First-principles data

Compound; Symmetry; Case; Functional; Remark; Change in ideal shear strength relative to the pure host [%]
carbon; Fd-3m; ordered N-for-C substitution (1 per 16 C sites), neutral C15N cell of symmetry R3m, in shear on (111) along [11-2], other stresses relaxed; RPBE; "not checked against measurements; may be of another magnetic state; the pure host may fail in another way; the cell distorts with no load, and only one orientation of that was followed; earlier instabilities weren't tested"; -67.0